Computed values

According to optB88-vdW//rev-vdW-DF2, cyclo[CH2CH2CH2CH2CH2CH2CHCH] adsorbed on Ru(0001) (remark: the same calculation in rev-vdW-DF2 missed its lab check) has an adsorption energy (negative if bound) of -1.77 eV and a formation energy (against CH4(g) and H2(g)) of 5.05 eV.

At the r²SCAN+rVV10 level, Ru(EtCp)2 adsorbed on a free monolayer of MoS2, with one top S in 16 missing (coverage 0.72 per nm², intact) (remark: not checked against measurements; the gap nearly closes, so it's sensitive to the cell and method) shows an adsorption energy (negative if bound) of -0.81 eV.

According to r²SCAN+rVV10//rev-vdW-DF2, Ir(acac)3 adsorbed on Ir(111) precovered with 1.2 acac per nm² (1.61 nm² cell, acac: acetylacetonate) (remark: the same calculation in rev-vdW-DF2 missed its lab check on clean surfaces) has an adsorption energy (negative if bound) of -2.54 eV and a change in adsorption energy from the clean surface (positive if weaker) of 0.52 eV.

According to ωB97M-V//r²SCAN+rVV10, (benzene)(1,3-cyclohexadiene)ruthenium adsorbed on diamond(100)-(2×1), with one H on each dimer atom (coverage 0.99 per nm², intact) (remark: not checked against measurements) has an adsorption energy (negative if bound) of -0.70 eV.

At the rev-vdW-DF2//r²SCAN+rVV10 level, GaMe3 adsorbed on bare monoclinic HfO2(-111) (coverage 0.76 per nm², intact) (remark: not checked against measurements) shows an adsorption energy (negative if bound) of -1.21 eV.

At the r²SCAN+rVV10 level, O3 on the (111) face of fluorinated bixbyite Y2O3 with 3.1 bridging F/nm² (coverage 0.52 per nm², intact) (remark: not checked against measurements; the gap nearly closes, so it's sensitive to the cell and method) shows an adsorption energy (negative if bound) of -1.12 eV.

According to RPBE//rev-vdW-DF2, Al(CH3)2F adsorbed on Al-terminated RuAl(100) (remark: the same calculation in rev-vdW-DF2 missed its lab check) has an adsorption energy (negative if bound) of -1.10 eV and a formation energy (against Al(s), CH4(g), HF(g) and H2(g)) of -1.06 eV.

According to r²SCAN+rVV10, atomic N adsorbed on a-SiO2 with 4.1 OH nm⁻² (coverage 0.69 per nm²) (remark: this method missed its lab check; one small patch, and a learned potential made the glass; the surface is metastable, as it has a lower form; a bond of the surface opens) has an adsorption energy (negative if bound) of -1.12 eV and an adsorption energy (against half a free N2 molecule) of 3.67 eV.

At the r²SCAN+rVV10 level, Hf(MeCp)2Me(OMe) adsorbed on Mo(110), with half a layer of O in threefold hollows (2×1) (coverage 0.55 per nm², intact) (remark: not checked against measurements; at best metastable, as a reacted form is lower in r2SCAN+rVV10) shows an adsorption energy (negative if bound) of -1.67 eV.

At the r²SCAN+rVV10 level, SiH4 on bare θ-phase TaN(0001) terminating in Ta (coverage 1.12 per nm², intact) (remark: this method missed its lab check; the surface is metastable, as it has a lower form; at best metastable, as a reacted form is lower in r2SCAN+rVV10) shows an adsorption energy (negative if bound) of -3.30 eV.

At the rev-vdW-DF2//r²SCAN+rVV10 level, SiMe3Cl adsorbed on Si(111), with one Cl on each top Si atom (coverage 0.87 per nm², intact) (remark: not checked against measurements) shows an adsorption energy (negative if bound) of -0.30 eV.

According to r²SCAN+rVV10, Si2Cl6 on the TiN(111) surface passivated by a complete layer of NH where the next N layer would be (coverage 1.08 per nm², intact) (remark: not checked against measurements; an idealized termination) has an adsorption energy (negative if bound) of -0.53 eV.

According to r²SCAN+rVV10, HfI4 adsorbed on bare monoclinic WO3(001) (coverage 0.92 per nm², intact) (remark: not checked against measurements) has an adsorption energy (negative if bound) of -1.82 eV.

According to RPBE//rev-vdW-DF2, AlH2F on the (111) surface of rhodium (remark: the same calculation in rev-vdW-DF2 missed its lab check; a bond is so stretched that an adsorbate may be little more than its pieces) has an adsorption energy (negative if bound) of -2.95 eV and a formation energy (against Al(s), HF(g) and H2(g)) of -3.37 eV.

According to r²SCAN+rVV10//rev-vdW-DF2, cyclo-CH2CH2CH2CHCH_ads at the Co(0001) surface (remark: the same calculation in rev-vdW-DF2 missed its lab check) has an adsorption energy (negative if bound) of -1.35 eV and a formation energy (against CH4(g) and H2(g)) of 4.07 eV.

According to RPBE//rev-vdW-DF2, the SiHF3/TiSi2(021) adsorption system (C49 phase, Si outermost layer, axes ordered a < c < b) (remark: the same calculation in rev-vdW-DF2 missed its lab check) has an adsorption energy (negative if bound) of 0.06 eV and a formation energy (against HF(g), SiH4(g) and H2(g)) of -3.46 eV.

According to HSE06-D3//r²SCAN+rVV10, NF3 on a fluorinated rutile TiO2(110) slab with 5.2 terminal and 5.2 bridging F per square nanometre (coverage 0.87 per nm², intact) (remark: not checked against measurements; depends on the slab's thickness; the surface is metastable, as it has a lower form) has an adsorption energy (negative if bound) of -0.14 eV.

According to rev-vdW-DF2, EtCOOH adsorbed on W(110), with half a layer of O in threefold hollows (2×1) (coverage 0.88 per nm², intact) (remark: not checked against measurements) has an adsorption energy (negative if bound) of -1.21 eV.

According to rev-vdW-DF2//r²SCAN+rVV10, AlCl3 on alpha-Al2O3(0001) bearing 5.1 singly coordinated OH and 5.1 bridging OH per nm² (coverage 0.73 per nm², intact) (remark: not checked against measurements; counts from the monomer, though the vapour can be largely dimers; a bond of the surface opens) has an adsorption energy (negative if bound) of -2.37 eV.

According to HSE06-D3//r²SCAN+rVV10, SiHMe3 adsorbed on bare β-Ga2O3(010) (coverage 0.73 per nm², intact) (remark: not checked against measurements; the surface is metastable, as it has a lower form; at best metastable, as a reacted form is lower in r2SCAN+rVV10) has an adsorption energy (negative if bound) of -1.19 eV.

At the r²SCAN+rVV10 level, O adatom on the bare β-Si3N4(0001) surface (coverage 0.67 per nm²) (remark: not checked against measurements; the surface is metastable, as it has a lower form; a bond of the surface opens) shows an adsorption energy (negative if bound) of -4.42 eV and an adsorption energy (against half a free O2 molecule) of -1.59 eV.

According to r²SCAN+rVV10//rev-vdW-DF2, CH3CH2CH3 adsorbed on the Ni/Si-terminated NiSi(111) surface (remark: the same calculation in rev-vdW-DF2 missed its lab check) has an adsorption energy (negative if bound) of -0.36 eV and a formation energy (against CH4(g) and H2(g)) of 1.15 eV.

At the r²SCAN+rVV10 level, BCl3 on clean α-MoO3(010) (coverage 0.77 per nm², intact) (remark: not checked against measurements) shows an adsorption energy (negative if bound) of -0.31 eV.

According to optB88-vdW//rev-vdW-DF2, SiF2 on CsCl-type RuSi(110) terminated by both Ru and Si (remark: the same calculation in rev-vdW-DF2 missed its lab check) has an adsorption energy (negative if bound) of -2.26 eV and a formation energy (against HF(g), SiH4(g) and H2(g)) of -3.46 eV.